Calculated properties

monoclinic ZrO2 (P21/c), Se on O's site, on the O site with 4 Zr neighbours at a mean 2.21 Å, net spin 0 μB at charge +6 and 1 μB at charge +5, in a metastable form at charge +6 | DFT-r2SCAN (remark: it has rearranged away from the named sites; one charge is never the lowest (negative U); an unsure charge correction; the host also self-traps holes; such energies were too low in their lab check) | vertical photoionisation energy for hole release from charge state +6: 2.94 eV
monoclinic HfO2 (P2_1/c), Ni(i) defect, net magnetization 1 μB (q = -1), 0 μB (q = -2) | DD-r2SCAN (remark: one charge is never the lowest (negative U); a lower electronic state was found; such values missed their lab check) | E_abs for electron photoemission to the conduction band from q = -2 (vertical): 2.77 eV
A-La2O3, Sn(La) defect, net magnetization 0 μB (q = -1), 1 μB (q = -2), metastable geometry for q = -1 | DD-r2SCAN (remark: one charge is never the lowest (negative U); such values missed their lab check) | E_abs for electron photoemission to the conduction band from q = -2 (vertical): 2.54 eV
anatase TiO2, Co(Ti) defect, net magnetization 4 μB (q = -1), 3 μB (q = -2) | DFT-r2SCAN (remark: such energies were too low in their lab check) | E_abs for electron photoemission to the conduction band from q = -2 (vertical): 1.34 eV